formula	theory	log10 of the gate leakage in A/cm²
threefold N beside Nb in HfO2, 2 nm on 1.17 nm of SiO2 with a dipole of +0.2 V	HSE06 trap levels in a multiphonon trap-assisted tunnelling and Tsu-Esaki device model	-2.72